double perovskite Ba2YBiO6 (Fm-3m), holes by r²SCAN + spin-orbit coupling → peak relaxation-time-normalized power factor at room temperature 33 ×10¹⁰ W/(m K² s), peak relaxation-time-normalized power factor at 600 K 57 ×10¹⁰ W/(m K² s), peak relaxation-time-normalized power factor at 900 K 71 ×10¹⁰ W/(m K² s)
BaSc$_{2}$S$_{4}$ (Pnma), hole transport by HSE06 + spin-orbit coupling → Seebeck coefficient at 900 K and a carrier concentration of 1e+18 cm⁻³ 673 μV K⁻¹, Seebeck coefficient at 900 K and a carrier concentration of 1e+19 cm⁻³ 475 μV K⁻¹, Seebeck coefficient at 900 K and a carrier concentration of 1e+20 cm⁻³ 284 μV K⁻¹, Seebeck coefficient at 900 K and a carrier concentration of 1e+21 cm⁻³ 124 μV K⁻¹
LiCuO (I4/mmm), hole transport by HSE06 + spin-orbit coupling → Seebeck coefficient at 600 K and a carrier concentration of 1e+18 cm⁻³ 679 μV K⁻¹, Seebeck coefficient at 600 K and a carrier concentration of 1e+19 cm⁻³ 481 μV K⁻¹, Seebeck coefficient at 600 K and a carrier concentration of 1e+20 cm⁻³ 287 μV K⁻¹, Seebeck coefficient at 600 K and a carrier concentration of 1e+21 cm⁻³ 113 μV K⁻¹
CeHf$_{3}$O$_{8}$ (P1), electron carriers by r²SCAN + spin-orbit coupling (remark: The electrons are so heavy that they may hop rather than move in bands, which the calculation assumes) → Seebeck coefficient at 600 K and a carrier concentration of 1e+18 cm⁻³ -850 μV K⁻¹, Seebeck coefficient at 600 K and a carrier concentration of 1e+19 cm⁻³ -651 μV K⁻¹, Seebeck coefficient at 600 K and a carrier concentration of 1e+20 cm⁻³ -453 μV K⁻¹, Seebeck coefficient at 600 K and a carrier concentration of 1e+21 cm⁻³ -253 μV K⁻¹
huntite-type gadolinium iron borate by r²SCAN+U and HSE06 (remark: signs depend on the cell's orientation) → e11 coefficient 0.94 C m⁻², e14 coefficient -0.35 C m⁻²
α-tin monosulfide by r²SCAN+rVV10 and r²SCAN → frequency of the most intense IR-active phonon 169 1/cm, IR intensity of the most intense mode 537 km/mol, infrared intensity sum 1448 km/mol, highest polar LO phonon frequency 287 1/cm
Al2BiS4 (P4/nnc), conduction electrons by r²SCAN + spin-orbit coupling → Seebeck coefficient at 600 K and a carrier concentration of 1e+18 cm⁻³ -682 μV K⁻¹, Seebeck coefficient at 600 K and a carrier concentration of 1e+19 cm⁻³ -484 μV K⁻¹, Seebeck coefficient at 600 K and a carrier concentration of 1e+20 cm⁻³ -285 μV K⁻¹, Seebeck coefficient at 600 K and a carrier concentration of 1e+21 cm⁻³ -79 μV K⁻¹
SrBiO(AsO$_{4}$) (P$\bar{1}$), absolute temperature 300 K by DFT (r2SCAN) → intragranular κ$_{lat}$ along the a axis (grain size 100 nm) 2.2 W m-1 K-1, b-axis lattice thermal conductivity of a single 100 nm grain 2.0 W m-1 K-1, grain-interior phonon thermal conductivity parallel to c at 100 nm grain size 2.4 W m-1 K-1